DFT results

SnCdS₂ (space group #12), -2.4% biaxial strain in the (001) plane by DFT-r2SCAN => largest Sn–ligand distance in the first coordination shell 2.934 Å, out-of-plane strain ε⊥ for the (001) orientation 2.287 %
SnSi₂ (space group #74), at 1 GPa by DFT-r2SCAN => largest Sn–ligand distance in the first coordination shell 2.745 Å, dilatation ΔV/V -1.351 %
SnTiSe₄ (space group #12), +2.4% biaxial strain in the (100) plane by rVV10 => largest Sn–ligand distance in the first coordination shell 2.856 Å, out-of-plane strain ε⊥ for the (100) orientation -2.951 %
Sn₂GePb₅ (space group #6), +3% biaxial strain in the (001) plane by DFT-PBEsol => largest Sn–ligand distance in the first coordination shell 3.004 Å, out-of-plane strain ε⊥ for the (001) orientation -2.393 %
SnHgAg₂S₃Se (space group #8), +1% uniaxial strain along [010] by DFT-r2SCAN => largest Sn–ligand distance in the first coordination shell 2.553 Å, average strain perpendicular to the loading direction -0.346 %